Co2In3 (space group P-3m1), (0001) surface, 10.5 Å film / PBEsol / work function φ 4.41 eV
Ti$_2$TaAl$_9$ (space group C2/m), (100)-oriented surface, thickness t = 20.5 Å / PBEsol / work function φ 4.29 eV
Zr3Fe2Rh (space group P4/mmm), (101) surface, 12.0 Å film / r2SCAN+rVV10 / work function φ 3.68 eV
TiRu$_6$Al$_5$ (space group Cmmm), (010)-oriented surface, thickness t = 19.0 Å / HSE06 / work function φ 4.75 eV
Fe$_6$Ga (space group R$\bar{3}$m), (0001)-oriented surface, thickness t = 5.7 Å / PBEsol / work function φ 4.05 eV
Ru3CoNiAl5 (space group P4mm), (110) surface, 6.3 Å film / PBEsol / work function φ 4.86 eV
RhNiAl2, (110) film, about 12 Å thick, with Ga for the outermost Al / SOGGA / work function φ 4.82 eV
NiAu (space group P4/nmm), (001) surface, 20.8 Å film / r2SCAN+rVV10 (remark: doubtful) / work function φ 4.99 eV
HfS2Se2Ta (space group C2/m), ultrathin sheet, layer count 1 / LDA (remark: doubtful) / work function φ 5.28 eV
CaSc$_4$Pd$_5$, slab cut parallel to the (110) plane, thickness t ≈ 9 Å (ordered-cell indices) / PBEsol / work function φ 3.47 eV
MnAu$_2$Ga (space group Fm$\bar{3}$m), (110)-oriented surface, thickness t = 8.9 Å / optPBE-vdW / work function φ 4.84 eV
Mn$_2$IrAl (space group F$\bar{4}$3m), (110)-oriented surface, thickness t = 8.3 Å / PBEsol (remark: doubtful) / work function φ 4.75 eV